Calculated properties

TASK predicts that KAuH3 in I4/mmm has a computed widest band gap in the vicinity of the Fermi level of 2.377 eV and a computed occupied-unoccupied gap of 2.377 eV.
r2SCAN predicts that a neutral Cd vacancy (site 3 of 3) in Cd3HgZn2Te6 in P3m1 (36-atom cell) (remark: doubtful) has a computed widest band gap in the vicinity of the Fermi level of 0.785 eV.